Simulation summary

DFT-PBEsol predicts that a rhenium substitutional on niobium in cubic double perovskite Sr$_{2}$AlNbO$_{6}$ (1 out of 4) (remark: doubtful: two programs disagree under PBEsol) has a substitution energy E$_{sub}$ of 5.1 eV. hybrid DFT (HSE06) gives CaAg$_{2}$C$_{2}$O$_{6}$ (R$\bar{3}$) a calculated maximum gap around the Fermi energy of 3.304 eV and a calculated HOMO-LUMO gap of 3.304 eV.